First-principles data

- Co1 O3 Zn1 in P-1: r2SCAN+U electron effective mass m_n* (density of states) 5.0 m₀, effective density of states in the conduction band at room temperature 2.8e+20 cm^-3, ΔE to next CB (same spin) 0.30 eV, hole effective mass m_h* 2.4 m₀, hole DOS effective mass 4.3 m₀, effective density of states at the valence band edge at room temperature 2.2e+20 cm^-3
- Br2 I1 La1 N1 Pu1 in C2/m: r2SCAN+rVV10 electron effective mass m_n* (density of states) 19 m₀, effective density of states in the conduction band at room temperature 2.1e+21 cm^-3, ΔE to next CB (same spin) 0.00 eV, hole effective mass m_h* 24 m₀, hole DOS effective mass 13 m₀, effective density of states at the valence band edge at room temperature 1.2e+21 cm^-3
- Cu2 Na2 S8 Zr3 in C2/m: r²SCAN electron effective mass m_n* (density of states) 2.8 m₀, effective density of states in the conduction band at room temperature 1.2e+20 cm^-3, gap to the next-higher conduction band 0.01 eV, hole effective mass m_h* 0.71 m₀, hole DOS effective mass 1.7 m₀, effective density of states at the valence band edge at room temperature 5.6e+19 cm^-3
- Cd1 F5 Rb1 Tl2 in Immm: r²SCAN electron effective mass m_n* (density of states) 0.91 m₀, effective density of states in the conduction band at room temperature 2.2e+19 cm^-3, gap to the next-higher conduction band 0.13 eV, hole effective mass m_h* 1.5 m₀, hole DOS effective mass 3.0 m₀, effective density of states at the valence band edge at room temperature 1.3e+20 cm^-3
- LiMgAlH6 in P321: r²SCAN electron effective mass m_n* (density of states) 0.43 m₀, effective density of states in the conduction band at room temperature 7.2e+18 cm^-3, gap to the next-higher conduction band 1.17 eV, hole effective mass m_h* 1.7 m₀, hole DOS effective mass 4.8 m₀, effective density of states at the valence band edge at room temperature 2.7e+20 cm^-3
- zircon-type CeSiO4: r²SCAN electron effective mass m_n* (density of states) 36 m₀, effective density of states in the conduction band at room temperature 5.5e+21 cm^-3, gap to the next-higher conduction band 0.00 eV, hole effective mass m_h* 2.1 m₀, hole DOS effective mass 8.3 m₀, effective density of states at the valence band edge at room temperature 6e+20 cm^-3
- Ac3 K4 Pu1 S8 in R-3m: r2SCAN+rVV10 electron effective mass m_n* (density of states) 8.8 m₀, effective density of states in the conduction band at room temperature 6.6e+20 cm^-3, ΔE to next CB (same spin) 0.00 eV, spin splitting between the conduction band edges 0.71 eV, hole DOS effective mass 13 m₀, effective density of states at the valence band edge at room temperature 1.1e+21 cm^-3
- Cu1 Ga1 Mn1 Se3 in Cm: r²SCAN electron effective mass m_n* (density of states) 0.20 m₀, effective density of states in the conduction band at room temperature 2.2e+18 cm^-3, ΔE to next CB (same spin) 0.71 eV, hole effective mass m_h* 0.91 m₀, hole DOS effective mass 3.0 m₀, effective density of states at the valence band edge at room temperature 1.3e+20 cm^-3
- F8 Fe3 Na2 in C2/m: r2SCAN+U electron effective mass m_n* (density of states) 0.36 m₀, effective density of states in the conduction band at room temperature 5.3e+18 cm^-3, ΔE to next CB (same spin) 4.72 eV, spin splitting between the conduction band edges 0.35 eV, hole DOS effective mass 22 m₀, effective density of states at the valence band edge at room temperature 2.6e+21 cm^-3
- H5 Li4 Tc1 in I4/m: r²SCAN electron effective mass m_n* (density of states) 3.1 m₀, effective density of states in the conduction band at room temperature 1.4e+20 cm^-3, gap to the next-higher conduction band 0.78 eV, hole effective mass m_h* 1.7 m₀, hole DOS effective mass 5.1 m₀, effective density of states at the valence band edge at room temperature 2.9e+20 cm^-3
- Li1 S1 Sb1 Se1 in Cc: r²SCAN electron effective mass m_n* (density of states) 0.56 m₀, effective density of states in the conduction band at room temperature 1e+19 cm^-3, gap to the next-higher conduction band 0.23 eV, hole effective mass m_h* 0.15 m₀, hole DOS effective mass 0.71 m₀, effective density of states at the valence band edge at room temperature 1.5e+19 cm^-3
- Eu2 O11 Te4 in C2/c: r²SCAN electron effective mass m_n* (density of states) 21 m₀, effective density of states in the conduction band at room temperature 2.5e+21 cm^-3, ΔE to next CB (same spin) 0.00 eV, spin splitting between the conduction band edges 3.44 eV, hole effective mass m_h* 3.8 m₀, hole DOS effective mass 2.3 m₀
- C8H21NO4S in P-1: r2SCAN+rVV10 electron effective mass m_n* (density of states) 1.3 m₀, effective density of states in the conduction band at room temperature 3.9e+19 cm^-3, gap to the next-higher conduction band 0.55 eV, hole effective mass m_h* 10 m₀, hole DOS effective mass 8.6 m₀, effective density of states at the valence band edge at room temperature 6.3e+20 cm^-3
- Ni5Nb(PO4)6 in R3: r2SCAN+U electron effective mass m_n* (density of states) 6.4 m₀, effective density of states in the conduction band at room temperature 4e+20 cm^-3, ΔE to next CB (same spin) 0.08 eV, hole effective mass m_h* 45 m₀, hole DOS effective mass 18 m₀, effective density of states at the valence band edge at room temperature 2e+21 cm^-3
- F5 K2 Na2 in C2/m: r²SCAN electron effective mass m_n* (density of states) 22 m₀, effective density of states in the conduction band at room temperature 2.6e+21 cm^-3, hole DOS effective mass 26 m₀, effective density of states at the valence band edge at room temperature 3.4e+21 cm^-3, energy separation to the next valence band of the same spin 0.00 eV, magnitude of the VBM offset between spin channels 0.03 eV
- Ba1 Ge1 Li2 S1 Te3 in Cm: r2SCAN+rVV10 electron effective mass m_n* (density of states) 0.35 m₀, effective density of states in the conduction band at room temperature 5.2e+18 cm^-3, gap to the next-higher conduction band 2.53 eV, hole effective mass m_h* 0.70 m₀, hole DOS effective mass 0.76 m₀, effective density of states at the valence band edge at room temperature 1.7e+19 cm^-3
- Mg1 O6 V2 Zr1 in P1: r2SCAN+U electron effective mass m_n* (density of states) 16 m₀, effective density of states in the conduction band at room temperature 1.7e+21 cm^-3, ΔE to next CB (same spin) 0.19 eV, hole effective mass m_h* 14 m₀, hole DOS effective mass 19 m₀, effective density of states at the valence band edge at room temperature 2e+21 cm^-3
- scheelite LuVO4: r²SCAN electron effective mass m_n* (density of states) 2.7 m₀, effective density of states in the conduction band at room temperature 1.1e+20 cm^-3, gap to the next-higher conduction band 0.14 eV, hole effective mass m_h* 3.2 m₀, hole DOS effective mass 5.9 m₀, effective density of states at the valence band edge at room temperature 3.6e+20 cm^-3
- B2 Ca1 O6 Pd1 in R-3: r²SCAN electron effective mass m_n* (density of states) 11 m₀, effective density of states in the conduction band at room temperature 9.3e+20 cm^-3, gap to the next-higher conduction band 0.17 eV, hole effective mass m_h* 2.4 m₀, hole DOS effective mass 8.2 m₀, effective density of states at the valence band edge at room temperature 5.9e+20 cm^-3
- Cl2 Co1 F2 K2 in C2/m: r2SCAN+U electron effective mass m_n* (density of states) 19 m₀, effective density of states in the conduction band at room temperature 2.1e+21 cm^-3, ΔE to next CB (same spin) 0.55 eV, spin splitting between the conduction band edges 1.36 eV, hole effective mass m_h* 21 m₀, hole DOS effective mass 11 m₀
- Br6 Mn1 Na3 in C2/c: r2SCAN+U+rVV10 electron effective mass m_n* (density of states) 3.0 m₀, effective density of states in the conduction band at room temperature 1.3e+20 cm^-3, ΔE to next CB (same spin) 0.04 eV, spin splitting between the conduction band edges 3.17 eV, hole effective mass m_h* 4.1 m₀, hole DOS effective mass 3.3 m₀
- Ca1 Ni2 O14 P4 in P1: r2SCAN+U electron effective mass m_n* (density of states) 16 m₀, effective density of states in the conduction band at room temperature 1.6e+21 cm^-3, ΔE to next CB (same spin) 0.15 eV, hole effective mass m_h* 12 m₀, hole DOS effective mass 7.7 m₀, effective density of states at the valence band edge at room temperature 5.4e+20 cm^-3
- Al3 As1 Se3 in Cm: r2SCAN+rVV10 electron effective mass m_n* (density of states) 0.60 m₀, effective density of states in the conduction band at room temperature 1.2e+19 cm^-3, gap to the next-higher conduction band 0.56 eV, hole effective mass m_h* 0.93 m₀, hole DOS effective mass 2.7 m₀, effective density of states at the valence band edge at room temperature 1.1e+20 cm^-3
- Ba1 N2 Ti1 in P4/nmm: r²SCAN electron effective mass m_n* (density of states) 1.1 m₀, effective density of states in the conduction band at room temperature 2.7e+19 cm^-3, gap to the next-higher conduction band 0.78 eV, hole effective mass m_h* 0.89 m₀, hole DOS effective mass 5.1 m₀, effective density of states at the valence band edge at room temperature 2.9e+20 cm^-3